Calculated properties

With DFT (PBEsol), we obtain for Ga incorporated on the Co sublattice (Ga_Co) in V6MnCo (space group P4/mmm, No. 123) (1/4 substitution) a mean density of states in a window of roughly ±0.4 eV centred on EF of 0.971 states/eV per atom.
With DFT-LDA, we obtain for Zn3Al (110) (space group P4/mmm, No. 123) (7.8 Å thick film) (remark: doubtful: it includes the strain energy of another functional's geometry) a surface energy σ of 1.2 J/m^2.
With EV93, we obtain for PtAu (100) (space group Cmmm, No. 65) (6.9 Å thick film) a mean density of states in a window of roughly ±0.2 eV centred on EF of 0.825 states/eV per atom.
Calculations on vanadium incorporated on the Y sublattice (site 1 of 2) in cubic yttrium oxide (1/16 substitution) with optB88-vdW yield a total spin moment ms of the cell of 2 μ_B and a largest on-site spin moment of 1.869 μ_B.
With DFT (PBEsol), we obtain for VRh2Pt (space group Ama2, No. 40) (remark: without LO-TO splitting) a highest phonon wavenumber at q = 0 (without LO–TO splitting) of 254 cm⁻¹.
Calculations on a neutral H interstitial (H_i) in Ba2Pt3Zn6 (space group P31m, No. 157) (33 atoms per supercell, pure elements as reference) with DFT (r2SCAN) yield a defect formation energy of -0.3 eV.
Calculations on a neutral Ti monovacancy (V_Ti) (site 2 of 2) in Ti2Se3 (space group P21/m, No. 11) (30-atom host supercell) with hybrid DFT (HSE06) yield a mean density of states in a window of roughly ±0.4 eV centred on EF of 0.337 states/eV per atom.
Calculations on Ti8C4NO3 (space group R-3m, No. 166) with hybrid DFT (HSE06) yield a mean density of states in a window of roughly ±0.4 eV centred on EF of 0.303 states/eV per atom.
With r2SCAN+SOC, we obtain for B substituting for C in MgHf2C (space group R-3m) (1 in 13) a mean density of states in a window of roughly ±0.4 eV centred on EF of 0.420 states/eV per atom.
Calculations on a neutral Zn antisite on the Ir site (Zn_Ir) in Sc4IrNi2Zn (space group R-3m, No. 166) (32 atoms per supercell, pure elements as reference) with AM05 (remark: doubtful: it includes the strain energy of another functional's geometry) yield a defect formation energy of 1.5 eV.
With vdW-DF, we obtain for Y3Au2Al (space group P4/mmm, No. 123) a mean density of states in a window of roughly ±0.4 eV centred on EF of 0.645 states/eV per atom.
With DFT (r2SCAN), we obtain for a neutral In monovacancy (V_In) (site 4 of 5) in In5Al3Sb8 (space group Cm, No. 8) (48-atom host supercell) (remark: doubtful: the moment doesn't fit the electron count, so bands are partly filled on this k-mesh) a total spin moment ms of the cell of 0.555 μ_B and a largest on-site spin moment of 0.089 μ_B.
Calculations on Ge incorporated on the Ga sublattice (Ge_Ga) (5-fold site) in LaIrPtGa2 (space group Cmme, No. 67) (1/12 substitution) with DFT (PBEsol) yield a ΔE_sub of -0.3 eV.
With r2SCAN+SOC, we obtain for ScTa2Ru (100) (space group Immm, No. 71) (9.5 Å thick film) a workfunction of 3.5 eV.
Calculations on Zr incorporated on the W sublattice (Zr_W) in W3Ru (space group Pm-3n, No. 223) (1/24 substitution) with MS0 yield a mean density of states in a window of roughly ±0.4 eV centred on EF of 0.918 states/eV per atom.
Calculations on Au substituting for Ta in NiTa2O6 (space group P42/mnm) (1 in 8) with r2SCAN+rVV10 yield a total spin moment ms of the cell of 8 μ_B and a largest on-site spin moment of 1.692 μ_B.
Calculations on HfZr2CoNi2Al3 (space group Amm2, No. 38) with hybrid DFT (HSE06) yield a mean density of states in a window of roughly ±0.4 eV centred on EF of 0.454 states/eV per atom, a highest Γ-point phonon frequency of the simulation cell of 336.7 cm⁻¹ and an energy relative to the composition-weighted average of Zr3CoNi2Al3 and Hf3CoNi2Al3 in their P-62m forms of 0.593 meV per atom.
Calculations on Ta incorporated on the Y sublattice (Ta_Y) in 2H-YCuO2 (1/8 substitution) with r2SCAN+rVV10 (remark: doubtful: the moment doesn't fit the electron count, so bands are partly filled on this k-mesh) yield a total spin moment ms of the cell of 1 μ_B and a largest on-site spin moment of 0.438 μ_B.
With MS-PBEl, we obtain for Ti3In (100) (space group Pmmn, No. 59) (11.8 Å thick film) (remark: doubtful: it includes the strain energy of another functional's geometry) a surface energy σ of 1.8 J/m^2.
Calculations on MgTiN2 (11-20) (space group R-3m, No. 166) (10.5 Å thick film) with DFT (PBEsol) yield a surface energy σ of 2.6 J/m^2.
With hybrid DFT (HSE06), we obtain for Al incorporated on the Si sublattice (Al_Si) (site 1 of 2) in Ge3Si2 (space group I-4m2, No. 119) (1/20 substitution) a computed largest gap near EF of 0.885 eV and a computed E_LUMO − E_HOMO of 0.000 eV. As measured, Si0.4Ge0.6 (alloy, amorphous) has an optical gap of 1.53 eV (film, hydrogenated (about 10 at.% H), E04 gap (absorption 10^4 cm-1), photothermal deflection spectroscopy).
Calculations on TiMnTe8 (space group P422) with DFT-LDA yield a formation energy of -0.1 eV per atom.
Calculations on a neutral Sb antisite on the Sc site (Sb_Sc) in SrScSb (space group I4/mmm, No. 139) (30 atoms per supercell, pure elements as reference) with PET-OMat-S (machine-learned potential) yield a defect formation energy of -0.2 eV.
Calculations on Mn incorporated on the Fe sublattice (Mn_Fe) (next to 4 Fe and 4 Ni) in Fe6Co2PtNi (space group P4mm, No. 99) (8.33% Mn-doped) with DFT (PBEsol) yield a unit cell dimension a of 2.744 angstrom, a c-axis lattice parameter of 15.33 angstrom, a doped-site bond distance d_avg, averaged over the 8 nearest neighbours of 2.427 angstrom and a ΔV/V (per-atom volumes) of 0.097 %.
With hybrid DFT (HSE06), we obtain for In substituting for Zn in Cu2ZnSiSSe3 (space group Cm) (1 in 4) a computed largest gap near EF of 1.010 eV and a computed E_LUMO − E_HOMO of 0.000 eV.
With DFT-LDA, we obtain for a neutral S monovacancy (V_S) (site 3 of 6) in Mg3Cd2HgS6 (space group Cm, No. 8) (36-atom host supercell) a computed largest gap near EF of 1.411 eV and a computed E_LUMO − E_HOMO of 1.411 eV.
Calculations on SrAuAs (11-20) (space group P-6m2, No. 187) (4.4 Å thick film) with MS-B86bl yield an electron affinity χ of 2.7 eV.
With AM05, we obtain for In2Al3Sb5 (100) (space group I-4m2, No. 119) (6.7 Å thick film) an electron affinity χ of 4.5 eV.
With v2-sregTM, we obtain for MnPdCu4 (space group F-43m, No. 216) a mean density of states in a window of roughly ±0.4 eV centred on EF of 0.469 states/eV per atom, a near-EF spin polarization of -18.88 % and a largest on-site spin moment of 3.974 μ_B.
Calculations on CoNi3Cu2 (0001) (space group P-3m1, No. 164) (18.2 Å thick film) with hybrid DFT (HSE06) yield a mean density of states in a window of roughly ±0.2 eV centred on EF of 0.256 states/eV per atom, a near-EF spin polarization of 3.43 % and a largest on-site spin moment of 2.176 μ_B.
With r2SCAN+SOC, we obtain for Hf substituting for La (next to 12 Ge) in La2IrGe3 (space group P6/mmm) (1 in 8) a ΔE_sub of 2.6 eV.
Calculations on the neutral O self-interstitial (O_i) in lead borophosphate (space group P3121, No. 152) (24 atoms per supercell, pure elements as reference) with MACE-MPA-0 (machine-learned potential) yield a defect formation energy of 1.3 eV.